Simulation summary

Task: estimate the HSE06 on r2SCAN geometries result for an O atom (bonded to 1 In and 3 Zn; 3.89 Å from the defect) at interstitial H (charge +1; as a hydroxyl; nearest metals Zn at 2.5 Å, In at 2.6 Å, Ga at 2.7 Å, In at 2.8 Å and Zn at 2.9 Å) in amorphous indium gallium zinc oxide with an atomic ratio of In:Ga:Zn = 1:1:4 (remark: such values missed their lab check; a learned potential made the glass).
Answer: C_Q (e²qQ/h) of ¹⁷O -1.47 MHz

Q: What does r²SCAN give for an O atom (neighbours Zn at 1.90 Å (which has 3 O), Zn at 1.96 Å (4 O), Zn at 1.97 Å (4 O), Zn at 2.00 Å (4 O); 2.68 Å from the defect) at an O vacancy (charge +2; the missing O was bonded to 1 In and 2 Zn; nearest metals In at 2.1 Å, Zn at 2.3 Å, Zn at 3.0 Å, Ga at 3.3 Å and Zn at 3.4 Å) in amorphous indium gallium zinc oxide with an atomic ratio of In:Ga:Zn = 1:3:6 (remark: such values missed their lab check; a learned potential made the glass; the sign means little, as η is near 1)?
A: The C_Q (e²qQ/h) of ¹⁷O is 2.04 MHz and the asymmetry η_Q of the quadrupole coupling tensor is 0.91.